Computed values

Crystal & Symmetry & Case & Method & Remark & Substitution energy [eV] \\
\hline
WSSe & P$\bar{3}$m1 & arsenic at the selenium position, substitution level 1/8 & PET-OMAD-S+D3(BJ) (machine-learned potential) & - & 1.00 \\
SiGeN$_2$O & P2$_1$ & indium at the germanium position, substitution level 1/6 & PBEsol & doubtful: it includes the strain energy of another functional's geometry & 2.59 \\
WTaSe$_2$Te$_2$ & P3m1 & bismuth at the selenium position (next to 3 W), substitution level 1/8 & r²SCAN & doubtful: it includes the strain energy of another functional's geometry & 2.21 \\
Hg$_2$ZnTe$_3$ & C2 & aluminum at the mercury position, substitution level 1/8 & PBE & - & 0.02 \\